Calculated properties

Q: What does HSE06 ΔSCF on r2SCAN+rVV10 geometries give for a surface Ga atom (bonded to 4 O, and to N of the adsorbate; 0.8 Å below the adsorbate-free surface's top heavy atom; one of 2 alike) beside intact adsorbed ZrCp(NMe2)3 on amorphous InGaZnO4 with 6.9 OH per nm² (coverage 0.86 per nm²) (remark: its lab check passed, but had no case like this; one small patch, and a learned potential made the glass; the surface is metastable, as it has a lower form; at best metastable, as a reacted form is lower)?
A: The XPS chemical shift of Ga 2p3/2 from the substrate component is 0.25 eV.